When gaseous MoCl2(NH2)⁺ (triplet, cation of: amidodichloromolybdenum) is calculated with r2SCAN-D4//ωB97X-D3(BJ) (remark: the singlet is spin-contaminated, so the true gap is probably about twice this), the ΔE_elec(singlet − triplet) is 0.23 eV.

When a C atom (bonded to 3 C and Ru; one of 2 alike) of intact adsorbed tricarbonyl(2,3-dimethylbutadiene)ruthenium on bare RuAl(110) (coverage 1.00 per nm²) is calculated with RPBE ΔSCF on r2SCAN+rVV10 geometries (remark: its lab check passed, but had no case like this; at best metastable, as a reacted form is lower; a charge-transfer final state, so the main line may lie higher), the Fermi-referenced C 1s XPS binding energy calibrated to a single measured peak is 284.63 eV.

When Mo-site Ti (TiMo) in molybdenite (moly disulfide) (#194) is calculated with r2SCAN+rVV10 with HSE06 band edges (remark: this method missed its lab check), the maximum stable charge state, q_max is 0.00 e and the q_min (lowest stable charge state) is -2 e.

When an O atom (bonded to 2 In and 1 Ga; 2.61 Å from the defect) at interstitial H (charge -1; as H on metal; nearest metals Zn at 1.8 Å, In at 1.9 Å, Zn at 2.5 Å, Ga at 2.8 Å and In at 3.1 Å) in a-InGaZnO4 at a low density of 5.53 g/cm³ is calculated with LAK on r2SCAN geometries (remark: such values missed their lab check; a learned potential made the glass; usually not the lowest form at this charge), the ¹⁷O QCC (C_Q) is 3.17 MHz.

We ran r²SCAN on normal O site near the interface of an amorphous SiO2 film on amorphous InGaZnO4 (0.1 Å into the amorphous SiO2 from interface 2, total charge +1, reaction: O-H → H on another O, sought towards the channel's middle) (remark: one path at one site in one model; not checked against measurements) and found that its ETS − EIS is 0.85 eV, its ETS − EFS is 1.42 eV and its energy change of the reaction (products minus reactants) is -0.57 eV.

When hexafluoroacetylacetone (enol) adsorbed on amorphous Si3N4 with 4.3 NH2 and 4.3 NH per 100 Å² of surface (simulation cell cross-section 1.16 nm²) is calculated with ωB97M-V//r2SCAN+rVV10 (remark: not checked against measurements; one patch of a glass that a learned potential made; the slab has a lower form), the energy of molecular adsorption, with negative values meaning bound is -0.87 eV.

When a free-standing (010) film of 6 cation layers cut from antipolar orthorhombic (Pbca) ZrO2 (indexed on a 10.1 × 5.3 × 5.1 Å cell, with 2 H2O taken up on each face per 51 Å² cell) is calculated with one-shot HSE06 on r2SCAN+rVV10 orbitals and geometries (remark: this method missed its lab check; sensitive to the arrangement of H; the k-mesh can miss a band edge), the ionization energy from the bulk VBM averaged over both surfaces is 7.97 eV.

We ran HSE06 on r2SCAN geometries on an O atom (neighbours Ga at 1.82 Å (which has 4 O), Zn at 1.94 Å (4 O), In at 2.13 Å (5 O); 2.5 Å from the defect) at interstitial H (charge -1; as H on metal; nearest metals Zn at 1.7 Å, In at 1.9 Å, Zn at 2.5 Å, Ga at 3.0 Å and In at 3.1 Å) in amorphous indium gallium zinc oxide with an atomic ratio of In:Ga:Zn = 3:1:1 (remark: such values missed their lab check; a learned potential made the glass; usually not the lowest form at this charge) and found that its ¹⁷O QCC (C_Q) is 5.06 MHz and its η (EFG) is 0.16.

We ran transition-state theory with Eckart tunneling on r2SCAN-D4//ωB97X-D3(BJ) on the gas-phase ligand exchange MoO2F2 + SiH2Cl2 → MoO2ClF + SiH2ClF (remark: not checked against measurements) and found that its log10 of the high-pressure-limit rate constant (cm³ molecule⁻¹ s⁻¹) at 100 °C is -21.7, its log10 of the high-pressure-limit rate constant (cm³ molecule⁻¹ s⁻¹) at 200 °C is -20.3, its log10 of the high-pressure-limit rate constant (cm³ molecule⁻¹ s⁻¹) at 300 °C is -19.3 and its log10 of the high-pressure-limit rate constant (cm³ molecule⁻¹ s⁻¹) at 400 °C is -18.6.

When bis(ethylcyclopentadienyl)ruthenium adsorbed on a full inhibitor layer of acetylacetone (enol) (bound by Hacac + OH* → C5H7O2* + H2O; 3.6 per nm²), less one molecule per cell, on a-Al2O3 (7.2 OH/nm²) (1.11 nm² surface unit cell, gas-phase pressure of 10 Pa) is calculated with transition-state theory on rev-vdW-DF2//r2SCAN+rVV10 (remark: not checked against measurements; one patch of a glass that a learned potential made; the slab has a lower form; with estimated vibrations), the log10 of the fractional coverage of physisorbed or chemisorbed intact molecules in equilibrium with the gas at 250 °C, not counting reactions is -9.0.

When the aqueous oxidation of the Si-Ge bond of SiF3-GeH3 (a cluster model of SiGe) by HO2⁻ (3 further explicit waters, etchant at 1 mol/L, multistep oxidation) is calculated with ωB97M-V/SMD//B3LYP-D4 (remark: this method missed its lab check), the electronic energy of the pre-reaction complex with respect to the separated reactants is -26.5 kJ/mol, the electronic energy of INT (adduct) relative to infinitely separated reactants is -118.5 kJ/mol, the electronic energy of the second transition state relative to the separated reactants (Ge-O forms, Si-Ge breaks, O-O breaks and H transfer) is -69.9 kJ/mol and the electronic energy of the post-reactive complex measured from the reactants at infinite separation is -598.9 kJ/mol.

When the aqueous cleavage of the Sn-O bond of Sn(CH3)(OH)2-OSn(OH)2CH3 (a cluster model of a tin-oxo resist) by OH⁻ (hydrolysis in 1 M etchant with 3 extra explicit solvent waters) is calculated with ωB97M-V/SMD//B3LYP-D4 (remark: this method missed its lab check; no saddle was found, so a constrained structure stands in for it; includes the metal's uptake of water; the metal may hold too few waters; forms with a further bridge, which can be much lower, were left out), the free energy change from the separate reactants to the Sn-O bond-breaking transition state at 25 °C is -26.2 kJ/mol.